Simulation summary

Within rev-vdW-DF2, the band of the Si-Si stretch of SiH2 bonded to two Si (mixed with the Si-Si stretch of SiH3 bonded to Si; motion of the slab's own bonds; one mode per cell) at the reacting site after the step Si2H6(g) → Si2H5* + H* (at an adatom and the nearest rest atom (bare Si and bare Si)) on clean Si(111)-2×2 with adatoms (in-plane cell area of 1.5 nm²) (remark: not checked against measurements; the product may have lower forms) is found to have an infrared intensity (per cell, field normal to the surface) of 0.0 km/mol.

Within rev-vdW-DF2, the band of the scissor of SiH2 bonded to I and O (one mode per cell) at the reacting site after the step O-H* + SiH2I2 → O-SiH2I* + HI on α-cristobalite SiO2(101) surface with 4.9 single silanol groups per nm² (in-plane cell area of 1.6 nm²) (remark: not checked against measurements; the product may have lower forms) is found to have an infrared intensity (per cell, field normal to the surface) of 8.1 km/mol.

The band of the scissor of NH2 bonded to Si (4 modes per cell) at the reacting site after the step Mo(CO)6 → Mo(CO)5* + CO on β-Si3N4(0001) surface terminated with 6.0 NH2 and 6.0 NH per nm² (in-plane cell area of 1.5 nm²) was studied in r2SCAN+rVV10 (remark: not checked against measurements; the product may have lower forms), where its infrared intensity (per cell, field normal to the surface) equals 82 km/mol.